DFT results

a-InGaZnO₄ (low density, 5.53 g/cc), O atom (bonded to 2 In and 1 Zn; 3.15 Å from the defect) at an O vacancy (charge +2; the missing O was bonded to 3 In and 1 Ga; nearest metals In at 1.7 Å, Ga at 2.5 Å, In at 2.5 Å, In at 2.6 Å and Zn at 3.0 Å) | HSE06 on r²SCAN geometries (remark: such values missed their lab check; a learned potential made the glass; includes a lasting rearrangement of the glass) | nuclear quadrupole coupling constant C_Q of ¹⁷O 3.94 MHz